B at the Σ11 (113)[1-10] symmetric tilt grain boundary in bcc W, one solute atom per 1.00 nm² by r2SCAN meta-GGA (remark: not checked against measurements) => energy change on moving the solute from an interstitial site in bulk W to its most stable site on either fracture surface -3.88 eV